revPBE predicts that a freestanding sheet of Pb5CdO6 (ε_yy = +1%, other strain components zero, y in-plane and ⊥ shortest lattice vector) has a calculated E_gap of 2.36 eV.
PBEsol predicts that AlIn6PAs6 in Cm (under biaxial strain of +2% in the (010) plane) has a calculated E_gap of 0.00 eV.